Calculated properties

r2SCAN+rVV10 predicts that reconstructed clean C54-TiSi2(001) after adsorption of 3.8 O per nm² (1.57 nm² cell) (remark: a rebuilt layer, which a real surface needn't reach; from a provisional projection) has an O–Ti ICOHP averaged over added O coordinated to 1 Si and 2 Ti of -3.09 eV, a mean O–Ti ICOBI bond order of added O atoms bonded to 1 Si and 2 Ti of 0.45, an O–Si ICOHP averaged over added O coordinated to 1 Si and 2 Ti of -7.79 eV and a ⟨ICOBI⟩_O–Si bond order for added O with 1 Si and 2 Ti neighbours of 0.70.